First-principles data

Within HISS, oxygen vacancy with incorporated nitrogen near the interface between amorphous HfO$_{2}$ and the amorphous In$_{3}$GaZn$_{2}$O$_{8}$ beneath it (depth in a-In$_{3}$GaZn$_{2}$O$_{8}$ = 0.5 Å, relative to interface 1) (remark: one site in one model; includes a wider rearrangement of the stack; the same calculation in HSE06 missed its lab check) is found to have a defect level (+4/+3) above E$_{V}$ of a-In$_{3}$GaZn$_{2}$O$_{8}$ of 1.86 eV and a defect level (+3/0) above E$_{V}$ of a-In$_{3}$GaZn$_{2}$O$_{8}$ of 1.91 eV.